r2SCAN+rVV10 predicts that amorphous B57N38H5 at 3.420 g/cm³ (remark: a learned potential made the glass; the glass is under strong stress) has a κ_min (Cahill-Pohl, 300 K) of 1.9 W/m·K, a Cahill-Pohl minimum thermal conductivity at high temperature of 6.0 W/m·K, a speed of sound (longitudinal) of 15.5 km s⁻¹ and a transverse sound velocity of 9.29 km s⁻¹. r2SCAN+rVV10 gives Ge19Si30Te14S37 glass (at.%) (remark: a learned potential made the glass; its conductivities tend to be high) a κ_min (Cahill-Pohl, 300 K) of 0.41 W/m·K, a Cahill-Pohl minimum thermal conductivity at high temperature of 0.43 W/m·K, a speed of sound (longitudinal) of 3.23 km s⁻¹ and a transverse sound velocity of 1.84 km s⁻¹.